Computed values

[HSE06] AuBa2Si(11-20) surface (space group R3m, #160), 6.7 Å film: computed E_gap = 0.00 eV
[HSE06] SnAlMn4C2(11-20) surface (space group P-6m2, #187), 7.3 Å film (remark: not the ground state): computed E_gap = 0.00 eV
[HSE06] Sc2La2Ge2N (space group I4/mmm, #139): computed E_gap = 0.00 eV
[HSE06] SnPb3S3Se(11-20) surface (space group R3m, #160), 10.4 Å film (remark: doubtful: the cell's symmetry or starting geometry may have kept it from a lower structure): computed E_gap = 1.17 eV
[r2SCAN] AgCoSb2 (space group P-3m1, #164): computed E_gap = 0.00 eV
[HSE06] Ni3Pt2(110) surface (space group I4/mmm, #139), 7.6 Å film: computed E_gap = 0.00 eV
[HSE06] ordered Sc0.4In0.6N (space group R3m, #160): computed E_gap = 1.78 eV
[PBEsol] Al8Rh(101) surface (space group I4/mmm, #139), 10.7 Å film: computed E_gap = 0.00 eV
[mTASK] Au2Ba8P(100) surface (space group C2/m, #12), 19.9 Å film: computed E_gap = 0.00 eV
[r²SCAN+D3(BJ)] ordered W0.4Mo0.6S1.2Se0.8 (space group Cm, #8): computed E_gap = 1.04 eV
[LDA] ordered In0.8Al0.2P0.2As0.8(100) surface (space group I-4m2, #119), 8.4 Å film: computed E_gap = 0.93 eV
[HSE06] MoBaF6, film, in (11-20) orientation,, about 11 Å thick (on the ordered crystal's own axes), with Cl for the outermost F: computed E_gap = 0.60 eV